Computed values

GW (G0W0 from r²SCAN) run on C20H14N4 in P-1, under 6 GPa finished: calculated smallest direct gap = 3.320 eV